Computed values

We ran B3LYP-D4/C-PCM on Si(NH₂)₂(OH)-NHSiH₃ + F⁻ (aq), TS3 of Si-N cleavage, silicon nitride cluster model (6 further explicit waters, etchant at 1 mol/L, associative path; at this point: Si-N breaks and H transfer) and found that its Si–N(leaving group) distance is 2.166 Å and its abs(ν_imag) is 712 1/cm.

We ran rev-vdW-DF2 on the surface reaction Rh(CH₃C(O)CHC(CH₂)O)_ads → Rh_ads + CH₃C(O)CHC(CH₂)O_ads on Rh(100) (remark: the barrier may be too low, as DFT didn't follow the whole path; an earlier saddle may be higher) and found that its Rh-C separation at the saddle point for the dissociating bond is 3.07 Å, its magnitude of the imaginary vibrational wavenumber at the saddle point, slab kept rigid is 56 1/cm, its net charge on the adsorbate at the saddle point (Bader partitioning) is -0.91 e and its zero-point energy contribution to the forward activation barrier is -0.02 eV.

When a free-standing 0.64 nm diameter [100] nanowire of Ni2Si (Pnma) (15 atoms per repeat, as Ni10Si5, 300 K, current along the wire) is calculated with RPBE on rescaled r2SCAN geometries (remark: not checked against measurements; partly reconstructed from the ideal cut; functionals differ widely on its moments), the Sharvin conductance is 2.11 G₀, the ballistic conductance normalised to cross-sectional area is 0.486 ×10¹⁵ S/m², the specific ballistic conductance (G/A) divided by its bulk value is 0.738, the electrical conductivity normalized to the bulk value for the same constant relaxation time is 0.390 and the majority-spin ballistic conductance fraction G_maj/(G_maj + G_min) is 61 %.

We ran r²SCAN on a N-site vacancy complexed with a Zn-on-Ga substitution (V_N–Zn_Ga) in wurtzite GaN (P6₃mc, #186) (lowest formation energy configuration for each q) (remark: not checked against measurements) and found that its relaxation volume in charge state 0 is -1.6 Å^3, its formation energy sensitivity to equibiaxial tensile strain in the (001) plane for the defect with charge 0, ∂E_form/∂ε is 42 meV/% and its strain coefficient of the formation energy for uniaxial stress along [100], tension positive, charge state q = 0 is 14 meV/%.

We ran r2SCAN+rVV10 + harmonic transition-state theory on rescaled r2SCAN geometries and vibrations on F migration by the interstitial mechanism in NbB2 (P6/mmm) (in the slowest direction, along [001]) (remark: not checked against measurements; the real crystal is probably full of vacancies, unlike this ideal one; most of the impurity would be trapped at vacancies, so a measured diffusivity would be lower) and found that its log₁₀[D(100 °C)/(m² s⁻¹)] is -19.5, its log₁₀[D(400 °C)/(m² s⁻¹)] is -13.3, its log₁₀[D(800 °C)/(m² s⁻¹)] is -10.5, its Arrhenius activation energy E_a of diffusion at 400 °C is 1.02 eV and its base-10 logarithm of the Arrhenius prefactor for diffusion in m²/s at 400 °C is -5.7.

When the recoil ejection of Mo from the surface of initially bare Mo(110), then modified (added S: 1.2 per nm²) (kick along the outward normal to the Mo atom, which has 10 Mo-Mo and 1 Mo-S bonds to the surface and lies 1.66 Å below the highest atom, 0.84 nm² cell at 0 K, one trajectory after a recoil of 7.748 eV) is calculated with r2SCAN molecular dynamics, the maximum restoring force on the Mo atom is 3.05 eV/Å, the outward normal displacement of Mo at peak force is 0.74 Å, the polar emission angle as the Mo comes clear of the surface is 27 °, the lateral kinetic energy of the Mo atom as it clears the surface is 0.06 eV, the kinetic energy in the slab upon escape of the molybdenum atom is 0.31 eV and the largest displacement of any substrate atom when the molybdenum atom breaks free of the surface is 0.48 Å.

When a free-standing (100) film of 6 cation layers cut from polar orthorhombic (Pca21) ZrO2 (polar axis c, with 2 NH3 taken up on each face per 26 Å² cell) is calculated with HSE06 on r2SCAN+rVV10 geometries (remark: not checked against measurements; the bare film is only metastable), the adsorption energy per NH₃ relative to the bare film (negative if favorable) is -0.653 eV.

When an O vacancy in amorphous Ga-Sn oxide (Ga:Sn = 1:1) (mean over sites) is calculated with HSE06 (relaxed in HSE06) (remark: a learned potential made the glass; not checked against measurements; the RPA puts such levels lower in energy; some of its traps are shallow in r2SCAN, and may ionise in a larger cell; at some sites another trap is over 1 eV lower), the (+2/0) defect level below the bottom of the conduction band is 0.00 eV, the E_C − ε(+2/0) after any downhill hop in each charge state is -0.10 eV and the E_C − ε(+2/0), both charge states at one site is 0.22 eV.

When Al(CH3CH(CH2)CH3)2(Me-amd) adsorbed on Al/Cu-terminated θ-CuAl2(101) (Me-amd: N,N'-dimethylacetamidinate) is calculated with rev-vdW-DF2, the shortest Al–Cu bond length between adsorbate and surface is 2.56 Å, the shortest N–Al bond length between adsorbate and surface is 1.92 Å, the Al–C bond distance in the adsorbate is 2.01 Å, the maximum C-C bond length within the adsorbate is 1.54 Å, the maximum C–N bond distance in the adsorbate is 1.47 Å and the Al–N bond distance in the adsorbate is 2.00 Å.

We ran a mean-field microkinetic model on r2SCAN+rVV10//rev-vdW-DF2 (worse than guessing on published processes) on AB-type thermal ALD of PtSi (A = Pt(PF₃)₄, B = SiH₄) on Si-terminated PtSi(011) (cell axes b < a < c) (doses: 10 Pa for 2 s then 100 Pa for 10 s, with 5 s purges) (remark: this model missed its lab check; growth from the precursor alone may be false; its growth probably isn't truly self-limited; saturation is unsure, as dense layers rebuild the surface; no growth of PtSi; that may be false, as this functional puts deposition too far uphill) and found that its net growth per cycle (GPC) of Pt at 100 °C is 0.00 atoms/nm², its net growth per cycle (GPC) of Si at 100 °C is 0.00 atoms/nm², its net growth per cycle (GPC) of Pt at 200 °C is 0.00 atoms/nm² and its net growth per cycle (GPC) of Si at 200 °C is 0.00 atoms/nm².

We ran PBEsol on HSE06 geometries on B on Si's site next to C on Si's site in 3C-SiC (F-43m) (3C polytype, charge 0, spin 1/2, about Cs symmetry, nucleus: Si with 4 C at 1.87 to 1.91 Å, 1.91 Å from the atom with the most spin, mean of 2 alike) and found that its Voronoi atomic spin population ρ is 0.011 electrons.

When an In atom (bonded to 6 O at 2.11 to 2.55 Å) in amorphous In-Zn-O with In:Zn = 2:1 (melt-quench model no. 3, without defects) is calculated with r²SCAN (remark: such values missed their lab check, which had only other elements; a learned potential made the glass), the ¹¹⁵In NMR quadrupolar coupling parameter C_Q is -212 MHz and the η (EFG) is 0.16.